Computed values

## KRbCdCl2Br2 (Cmcm)
r²SCAN results
alloy formation enthalpy from the I4/mmm parent compounds Rb2CdCl2Br2 and K2CdCl2Br2: 1.351 meV/atom